Calculated properties

| Formula | Symmetry | Method | Remark | Result |
|---|---|---|---|---|
| B2NP | P-4m2 | PET-OMAD-S (machine-learned potential) | - | c44 229.1 GPa; νH 0.172; HV (empirical estimate) 28.35 GPa; polycrystalline longitudinal sound velocity 12.18 km s⁻¹; shear sound speed (polycrystalline) 7.667 km s⁻¹; θD^el 1224 K |
| CoAg3C6P6 | P-31m | LDA | doubtful: it relaxed to a cell whose proportions differ from the given one's by over 8% | c44 -13.56 GPa |
| In5P3AsSb | #160 | GGA-PBEsol | - | c44 23.52 GPa; νH 0.302; HV (empirical estimate) 3.984 GPa; polycrystalline longitudinal sound velocity 4.234 km s⁻¹; shear sound speed (polycrystalline) 2.256 km s⁻¹; θD^el 248.1 K |
| Pb2AlTaO6 | #225 | GGA-PBEsol | - | c44 110.0 GPa; νH 0.279; polycrystalline longitudinal sound velocity 5.664 km s⁻¹; shear sound speed (polycrystalline) 3.136 km s⁻¹; θD^el 454.4 K |